Simulation summary

Crystal  Space group  System  Method  Calculated band gap [eV]
O1 S1 Sb2 Te1  C2/m  -  LDA  0.30
Ni1 Sn4  P4/nbm  (1 0 0) face, 12.5 Å film  HSE03  0.00
Ag1 Au8 Pd2  -  slab cut parallel to the (110) plane, about 8 Å thick (on the ordered crystal's own axes), with Hg for the outermost Au  HSE06  0.00
Na2 O4 Rb1 Sb1  I-42m  (1 0 0) face, 8.9 Å film  HSE12s  4.46